First-principles data

rev-vdW-DF2 run on yttrium oxyiodide (R-3m), +2.4% (0001) biaxial strain finished: mean electron effective mass = 1.29 m_e
PBEsol+DMFT run on CFe2SnV (P4/mmm) (remark: not the ground state) finished: largest lasting moment of a d shell in the paramagnet = 1.323 μB, largest instantaneous moment of a d shell = 2.076 μB, mass enhancement of the quasiparticles = 3.273